First-principles data

TcTl2F6 in P-3m1 was studied in r2SCAN, where its magnitude of the Tc spin magnetic moment with spin-orbit coupling equals 1.72 μB.
SnSc3Ag3Se8 in R-3m was studied in r2SCAN, where its intraband plasma frequency equals 0.33 eV, its RMS Fermi velocity equals 2.21 ×10⁵ m/s, its lowest free-carrier plasma energy equals 0.19 eV, its maximum plasma frequency equals 0.38 eV and its ρλ along the most favorable axis equals 843 ×10⁻¹⁶ Ω m².
Within r2SCAN, Ir5Hf4Ca in P4/mmm is found to have an interband ε2 at 3 eV of 10 and an interband ε2 at 5 eV of 14.
Within HSE06, Bi2CuTiO6 in P21/c is found to have a calculated band gap of 2.9 eV.
MnO4 in P2/m was studied in r2SCAN (remark: metallic, and in good metals electrons carry most of the heat), where its bulk-to-shear modulus ratio equals 1.51, its longitudinal sound velocity vL equals 5.92 km s⁻¹, its shear sound velocity equals 3.51 km s⁻¹, its average acoustic velocity equals 3.88 km s⁻¹, its Debye temperature equals 530 K and its minimum phonon thermal conductivity equals 1.5 W/mK.
GaV4MgC2 in P-6m2 was studied in r2SCAN, where its E_f equals -0.4 eV/atom.
Within r2SCAN, Al3Zr12Sc in P4/mmm is found to have a compression modulus of 96 GPa.
Within r2SCAN, Sr5Si3F in I4/mcm is found to have a Fermi-level DOS projected onto Sr 4d orbitals (per eV per Sr atom) of 0.29, a Fermi-level DOS projected onto Si 3p orbitals (per eV per Si atom) of 0.75 and a Fermi-level DOS projected onto F 2p orbitals (per eV per F atom) of 0.009.
Within r2SCAN, Cr2Ag2PS6 in C2/m is found to have an average Bader charge of Ag of 0.44 e, an average Bader charge of Cr of 1.39 e, an average Bader charge of P of 0.94 e and an average Bader charge of S of -0.77 e.
Ga2PdMgCa in Imm2 was studied in r2SCAN, where its shear elastic modulus equals 20.4 GPa, its E-modulus equals 55.6 GPa, its Poisson coefficient equals 0.36, its ρ_calc equals 5.10 g/cm3, its bulk modulus B equals 65.4 GPa and its elastic anisotropy index Aᵁ equals 0.74.
Within r2SCAN, RhBaOF4 in Pbcm is found to have a net magnetization of 0.12 T and a spin polarization P at the Fermi energy of -98 %.
Within r2SCAN, Zr2HfMg3N6 in C2/m is found to have a stiffness matrix element C11 of 305 GPa, a stiffness matrix element C12 of 117 GPa, a stiffness matrix element C13 of 133 GPa, a stiffness matrix element C22 of 456 GPa, a stiffness matrix element C23 of 50.4 GPa and a stiffness matrix element C33 of 385 GPa.